First-principles data

* β-Si3N4(0001) with 6.0 NH2 and 6.0 NH per nm², band of the symmetric N-H stretch of weakly hydrogen-bonded NH2 bonded to Si (3 modes per cell) at the reacting site before the step N-H* + Mo(NtBu)2(NMe2)2 → N-Mo(NtBu)2(NMe2)* + HNMe2, 1.5 nm² cell: PBEsol (remark: not checked against measurements; rough, from few k-points) absolute IR intensity A per cell (E ∥ surface, both directions summed) 760 km/mol
* amorphous In-Ga-Zn oxide (In:Ga:Zn = 2:1:2), O atom (neighbours Ga at 1.88 Å (which has 4 O), In at 2.06 Å (4 O), In at 2.23 Å (6 O); 1.68 Å from the defect) at an O vacancy (charge +2; the missing O was bonded to 1 In, 1 Ga and 1 Zn; nearest metals Ga at 1.9 Å, Zn at 2.0 Å, In at 2.6 Å, Ga at 3.3 Å and Ga at 3.3 Å): r2SCAN (remark: such values missed their lab check; a learned potential made the glass; includes a lasting rearrangement of the glass) ¹⁷O quadrupolar coupling constant C_Q 4.76 MHz, electric field gradient asymmetry parameter 0.24
* chd adsorbed on Ru(0001) precovered with 2.9 CH2CHCH2 per nm², 1.02 nm² cell, chd: 1,3-cyclohexadiene: r2SCAN+rVV10//rev-vdW-DF2 (remark: the same calculation in rev-vdW-DF2 missed its lab check on clean surfaces) E_ads (negative if bound) -2.12 eV, change in adsorption energy relative to the clean surface (positive = weaker binding) 0.77 eV
* MgZnO2 (Pmc21) with H on 1.56% of the O sites (6.6×10²⁰ cm⁻³), ordered alloy, periodic array of neutral dopants, site beside 2 Mg and 2 Zn, at the undoped r2SCAN lattice, site symmetry m, no spin-orbit coupling: LAK on r2SCAN geometries (remark: the same calculation in HSE06 missed its lab check; another form is close in energy, and other methods may prefer it) Moss–Burstein shift from rigid-band filling of the pure host to the same electron concentration 0.746 eV, m*_opt (undoped host, rigid bands, same electron concentration) 0.441 m0, unscreened plasma energy of the undoped host in the rigid-band approximation at the same electron concentration 1.44 eV